Computed values

| formula | system | functional | remark | result |
|---|---|---|---|---|
| reaction ZnI(g) → Zn(g) + I(g) | - | CCSD(T)//ωB97X-D3(BJ) | not checked against measurements | BDE(0 K) 1.01 eV |
| PtS2/Ga2S3 heterobilayer with polar α-In2Se3-type Ga2S3 | 1×1 on 1×1 cells, the polar layer strained to fit, as the polar layer's dipole switches from away from PtS2 to toward it | rev-vdW-DF2 with spin-orbit coupling | not checked against measurements | ΔVBO (PtS2 VBM − polar-layer VBM) -1.402 eV; shift in CB offset, PtS2 edge minus polar-layer edge -1.343 eV; mean electrostatic potential shift Δφ at the atoms of PtS2 minus that at the atoms of the polar layer 1.357 V |
| NH2NH adsorbed on the Ru (10-15) facet | - | optB88-vdW//rev-vdW-DF2 | the same calculation in rev-vdW-DF2 missed its lab check | formation energy relative to NH3(g) and H2(g) -0.03 eV |
| individual Cu adatom on Cu(100) with a 25% monolayer coverage of O | - | DFT (PBEsol) | the same calculation in r2SCAN+rVV10 missed its lab check on metal adatoms; the added element's arrangement is assumed | E_ads (vs. isolated atom, negative = bound) -3.039 eV |
| gas-phase reaction e + Sr(O2CH)2 → Sr(O2CH) + O2CH⁺ + 2e with rearrangement of the cation | - | B2GP-PLYP-D3(BJ)//ωB97X-D3(BJ) | not checked against measurements | thermodynamic energy threshold E_thr at 0 K 13.13 eV |
| polar orthorhombic (Pca21) Hf0.5Zr0.5O2 with Ga on 3.12% of the cation sites and Ta on 3.12% of the cation sites | stress-free, one quasi-random Hf15Zr15GaTaO64 cell, single domain, axis 1 the long one and 3 along the polarization as counted from fluorite | HSE06 hybrid DFT | not checked against measurements | e33 piezoelectric coefficient -1.47 C/m²; e31 piezoelectric coefficient -2.38 C/m²; e32 piezoelectric coefficient -1.71 C/m²; e15 piezoelectric coefficient -0.40 C/m²; e24 piezoelectric coefficient 0.62 C/m² |
| gaseous MoCp2Cl | name: chlorobis(cyclopentadienyl)molybdenum | ωB97M-V//ωB97X-D3(BJ) | - | molybdenum 4d content of the orbital containing the added electron in the relaxed negative ion 79 %; carbon 2p content of the orbital containing the added electron in the relaxed negative ion 14 %; RMS radius of the excess-electron orbital in the relaxed anion 1.6 Å |
| SiH(NMe2)3 adsorbed on bare monoclinic ZrO2(-111) | coverage 0.75 per nm², intact | ωB97M-V//r²SCAN+rVV10 | not checked against measurements | E_ads (negative for stable adsorption) -2.07 eV |
| bare Pnma-NiSi(010) (shortest cell edge along b) | surface Ni atom (bonded to 4 Si, and to Ge of the adsorbate; 0.1 Å above the adsorbate-free surface's top heavy atom) beside reacted GeCl4 (split into Cl3Ge (on Ni and Si) and Cl (on Si)), coverage 0.89 per nm² | RPBE ΔSCF on r²SCAN+rVV10 geometries | its lab check passed, but had no case like this; the thin slab distorts; the surface is metastable, as it has a lower form; other products may be lower | Ni 2p3/2 core-level shift with respect to the substrate line -0.34 eV |
| isolated neutral Li–Ru atom pair | lowest electronic state found, relative to the separate atoms | scalar-relativistic Hartree-Fock | not checked against measurements | interaction energy at a separation of 1.4 Å 5.507 eV; interaction energy at a separation of 1.5 Å 3.950 eV; interaction energy at a separation of 1.6 Å 2.866 eV; interaction energy at a separation of 1.8 Å 1.478 eV; interaction energy at a separation of 2 Å 0.673 eV |
| aqueous hydrolysis of the Si-N bond of Si(OH)3-NHSiH3 (Si3N4 cluster model) assisted by ethylenediamine (EDA) | 3 further explicit waters, etchant at 1 mol/L, associative path | ωB97M-V/SMD//B3LYP-D4 | this method missed its lab check; ωB97M-V's Si-N barriers are far below those from measured etch rates | ΔG‡(25 °C, largest rise from reactants or any earlier minimum) 68.1 kJ/mol; decadic logarithm of the Eyring–Polanyi rate per bond in s⁻¹ at 25 °C with etchant at 1 mol dm⁻³ 0.9; dilute-limit log k at 25 °C (k = second-order Eyring rate constant per bond in M⁻¹ s⁻¹) 0.9 |
| first transition state in the aqueous cleavage of the Si-N bond of Si(OSiH3)3-NHSiH3 (a cluster model of silicon oxynitride) by HF2⁻ | 3 further explicit waters, etchant at 1 mol/L, associative path; at this point: Si-F forms | ωB97M-V/SMD//B3LYP-D4 | - | Wiberg bond index of the Si–N bond to the leaving group 0.76; central Si atomic charge (IAO) 1.85 e; IAO charge q(N) of the leaving atom -1.16 e; Si-F Wiberg bond order (forming bond) 0.19 |
| monoclinic P21/c Hf0.5Zr0.5O2 with 6.25% cation-site Ca doping and 3.12% of O sites vacant for charge compensation | clamped to the polar phase's (001) plane at -2% biaxial strain, in its own lowest orientation, one quasi-random Hf15Zr15Ca2O62 cell | r2SCAN meta-GGA | not checked against measurements | shortest edge length of the pseudo-cubic unit cell 4.955 Å; intermediate axis length of the pseudocubic unit cell 5.167 Å; longest pseudocubic lattice parameter 5.397 Å |
| α-cristobalite SiO2(101) surface with 4.9 single silanols/nm² | etch step (*O)2SiF2 + NH3(g) → (*O)SiF2(NH2) + *OH (NH3 breaking the Si-O back bond; once the site has reacted with 1 HF), 1.63 nm² cell | transition-state theory on rev-vdW-DF2//r²SCAN+rVV10 | r2SCAN+rVV10 missed its lab check on barriers | log₁₀[r(1 Torr, 250 °C)/s⁻¹] for reaction from the gas phase (r per free site) -4.5; log₁₀[r(1 Torr, 600 °C)/s⁻¹] for reaction from the gas phase (r per free site) -1.8; decadic logarithm of the barrier-crossing rate constant in s⁻¹ from the adsorbed state at 25 °C -9.2; decadic logarithm of the barrier-crossing rate constant in s⁻¹ from the adsorbed state at 250 °C -0.2; decadic logarithm of the barrier-crossing rate constant in s⁻¹ from the adsorbed state at 600 °C 4.6 |
| fourth transition state in the aqueous cleavage of the Si-N bond of Si(OSiH3)2(OH)-NHSiH3 (a cluster model of silicon oxynitride) by water | 3 further explicit waters, in pure water, associative path; at this point: Si-N breaks | ωB97M-V/SMD//B3LYP-D4 | - | Wiberg bond index of the Si–N bond to the leaving group 0.17; central Si atomic charge (IAO) 1.89 e; IAO charge q(N) of the leaving atom -0.97 e |
| bare α-Al2O3(0001) | Cl atom (in Cl3Hf; bonded to Hf, and to Al of the surface; Cl-Hf 2.60 Å, Cl-surface Al 2.24 Å) of the adsorbed product of the step HfCl4 → HfCl3* + Cl*, coverage 0.73 per nm² | r²SCAN ΔSCF on r²SCAN+rVV10 geometries | not checked against measurements; the product may have lower forms | Cl 2p3/2 core-level shift with respect to Hf-bound Cl in gaseous HfCl4 -1.37 eV; Cl 2p3/2 XPS shift due to initial-state effects, relative to Hf-bound Cl in HfCl4 vapor -0.58 eV; screening term in ΔEB(Cl 2p3/2) relative to Hf-bound Cl in HfCl4(g) -0.79 eV |